When monoclinic Co3F8Tl2 (C2/m, #12) is calculated with r²SCAN+U+rVV10, the theoretical band gap is 3.35 eV.